{"formula": "HgCdSeS", "sg": "R3m", "xc": "r²SCAN", "ρ [g/cm3]": 6.42, "E_compound − E_competing phases [meV atom⁻¹]": 28, "atomization energy per atom [eV/atom]": 2.26}
{"formula": "inverse spinel nickel gallate", "sg": "#74", "xc": "r²SCAN", "site magnetic moment (max.) [Bohr magnetons]": 1.63, "J_s [T]": 0.00, "ferromagnetic stabilization energy relative to the lowest competing magnetic order [meV per magnetic atom]": -10}